crystal	case	functional	remark	log10 of the unblocked reaction probability per gas-surface encounter at 300 °C (no blocking by the layer)
reaction Mo(CH2CHCH2)Cp(CO)2* → Mo(cyclo[CCHCHCHCH])(CH2CHCH2)(CO)2* + H* on Mo(110) precovered with 2.9 CH2CHCH2 per nm²	1.75 nm² cell	harmonic transition-state theory on RPBE//rev-vdW-DF2	the layer rearranges into a higher form than its reference, and a lower one may exist; the search may have missed a lower arrangement of the layer; may be too fast, as any rise to the separated fragments isn't counted	-26.1
reaction O2* → 2 O* on Ru(0001) precovered with 1.3 chd per nm²	1.59 nm² cell, chd: 1,3-cyclohexadiene	harmonic transition-state theory on optB88-vdW//rev-vdW-DF2	the same calculation in rev-vdW-DF2 missed its lab check on clean surfaces' barriers; the search may have missed a lower arrangement of the layer; any barrier to entering the layer is left out; the saddle is mainly another motion than the bond's breaking	0.0